{"compound": "ZrHf3O8", "space_group": "P2/m", "system": "on the lattice of ZrTi3O8", "method": "HSE03", "theoretical bandgap energy [eV]": 5.59}
{"compound": "3R-MoTe2", "method": "HSE06@PBE", "theoretical bandgap energy [eV]": 1.11, "lab value": "MoTe2 (2H): band gap = 1.0 eV (approximate value)"}